{"compound": "Hf₂Mo₃O₁₀", "space_group": "P2₁/c, #14", "system": "spin-restricted", "method": "r2SCAN", "heat of formation [eV per atom]": -2.76}
{"compound": "LaNbSn2", "space_group": "Amm2", "method": "r2SCAN", "heat of formation [eV per atom]": -0.54}
{"compound": "Sc₂GaO₄", "space_group": "R3m, #160", "method": "r2SCAN", "heat of formation [eV per atom]": -3.12}
{"compound": "NiWO4", "space_group": "I41md", "method": "r2SCAN+U", "heat of formation [eV per atom]": -1.88, "lab value": "NiWO4 (monoclinic, P2/c): formation enthalpy -1128.8 kJ/mol (298 K)"}
{"compound": "Ni2HfO4", "space_group": "P-4m2", "method": "r2SCAN+U", "heat of formation [eV per atom]": -2.32}
{"compound": "Ba₂ZnZrS₅", "space_group": "Cmcm, #63", "method": "r2SCAN", "heat of formation [eV per atom]": -1.87}
{"compound": "BiTiRuO₆", "space_group": "P312, #149", "method": "r2SCAN", "heat of formation [eV per atom]": -1.92}
{"compound": "In₂TeSe₂", "space_group": "I4₁md, #109", "method": "r2SCAN+rVV10", "heat of formation [eV per atom]": -0.58}
{"compound": "Hf₃Ni₃As₄", "space_group": "I-43d, #220", "method": "r2SCAN+rVV10", "heat of formation [eV per atom]": -0.89}
{"compound": "Sc₄BN₅", "space_group": "Cmc2₁, #36", "method": "r2SCAN", "heat of formation [eV per atom]": -1.85}
{"compound": "AgVNO₅", "space_group": "P2₁/m, #11", "method": "r2SCAN+U+rVV10", "heat of formation [eV per atom]": -1.14}
{"compound": "GeAs₂Se₅", "space_group": "P2₁/c, #14", "method": "r2SCAN+rVV10", "heat of formation [eV per atom]": -0.19}
{"compound": "Ca₃RuO₆", "space_group": "R-3, #148", "method": "r2SCAN", "heat of formation [eV per atom]": -2.41}
{"compound": "Cr2Mo2Te5", "space_group": "P-1", "method": "r2SCAN+rVV10", "heat of formation [eV per atom]": -0.28}
{"compound": "MgCu₂Ag", "space_group": "P3, #143", "method": "r2SCAN", "heat of formation [eV per atom]": -0.08}
{"compound": "Mn5CP2", "space_group": "C2/m", "method": "r2SCAN+rVV10", "heat of formation [eV per atom]": -0.41}